Calculated properties

Within DFT (LDA), LaIrNi [Imma] is found to have a ΔE_f of -0.58 eV/atom.
Sn9C [R3m] was studied in DFT (LDA), where its density of states within about 0.2 eV of the Fermi energy equals 0.228 states/eV per atom.
Within LDA (VWN), TiZn2 [P-3m1] is found to have a density of states within about 0.2 eV of the Fermi energy of 0.616 states/eV per atom.
3C-Ag (-2% uniaxial strain along [110]) was studied in HSE12s, where its theoretical band-gap energy equals 0.00 eV. In experiments on unstrained Ag (Fm-3m), the band gap is 0 eV (a metal, no gap).